{"compound": "Sc2CuGa8", "space_group": "P4/mmm", "method": "r²SCAN", "bulk modulus [GPa]": 85}
{"compound": "CuGaTeSe", "space_group": "I2_12_12_1", "method": "r²SCAN", "bulk modulus [GPa]": 61}